[r2SCAN] V6IrPt (Pm-3): G = 120 GPa, tensile modulus = 310 GPa
[HSE06] KLi2Sb (Fm-3m): theoretical minimum direct band gap = 2.38 eV
[HSE06] BaCd(CO3)2 (R-3c): magnetic moment per atom = 0.00 μB/atom
[r2SCAN] CuF2Rb (Pa-3), no spin: theoretical density = 3.65 g/cm³, cohesive energy of the solid = 3.61 eV per atom
[r²SCAN+U] Cl6Co2Ni (P-3m1): volume per atom = 21.8 Å3/atom
[r²SCAN+rVV10] Cl5KSn2 (I4/mcm): B0 = 18 GPa
[r²SCAN+D4] BiClF8 (P2/c): ΔHf = -1.48 eV per atom
[r²SCAN+U fit to orders] CoF3 (C2/c), transition: Néel: paramagnetic Curie temperature θp by total-energy mapping of magnetic orders = -565 K, width of the magnon spectrum from mapping the energies of magnetic orders onto a spin model = 68 meV, magnon velocity from energy mapping = 22.9 km/s
[G0W0 with the Bethe-Salpeter equation (from r²SCAN)] LiRbS (P4/nmm): theoretical G0W0+BSE optical gap = 4.42 eV, lowest direct excitonic transition energy from G₀W₀ and the Bethe–Salpeter equation = 4.48 eV, theoretical excitonic binding energy entering the optical bandgap = 0.38 eV
[PBE] Cr2NiTe4 (C2/m): largest atomic magnetic moment = 2.94 μ_B, volume magnetization μ0M = 0.00 T, abs(P(EF)) = 0.0 %, energy of the lowest non-ferromagnetic order relative to the ferromagnetic state = -13 meV per magnetic atom
[r2SCAN] Cd2F13Tl5 (I4/mmm): magnetic moment per atom = 0.00 μB/atom
[r2SCAN] CoCrF6K (I-4m2): ΔHf = -2.82 eV per atom
[r2SCAN] Be3H4ClF (P1): ΔHf = -0.89 eV per atom
[r²SCAN+rVV10] As2BaTh (R-3m): theoretical density = 6.81 g/cm³, energy above the lowest-energy combination of other phases = -86 meV/atom, cohesive energy of the solid = 5.26 eV per atom
[r²SCAN+U+rVV10] KLiMn2O4 (Cmcm): volume per atom = 10.9 Å3/atom
[PBE] B2DyIr3 (P6/mmm): ΔHf = -0.68 eV per atom
[r2SCAN] AgCl6Cs2La (Fm-3m): magnetic moment per atom = 0.00 μB/atom
[HSEsol] NbS4 (C2): magnetic moment per atom = 0.00 μB/atom
[r2SCAN] GaMn2Rh4Sb (P4/mmm): theoretical density = 10.18 g/cm³, energy above the lowest-energy combination of other phases = -1 meV/atom, cohesive energy of the solid = 4.81 eV per atom, D(EF) = 0.29 per eV per atom
[r2SCAN] B2CPt2Y (I4/mmm): ΔHf = -0.70 eV per atom
[PBE] BiVO4 (Cmc21): magnetic moment per atom = 0.00 μB/atom
[HSE06] TeZn: theoretical band gap Eg = 2.32 eV; vs lab value: band gap 2.26 eV (298 K)
[r²SCAN+rVV10] O6Ta2Zn (P312): ΔHf = -2.79 eV per atom
[DD-r²SCANH with spin-orbit coupling] Br5TeThY (Pm): bandgap difference (lowest direct − fundamental, DD-r2SCANH) = 0.11 eV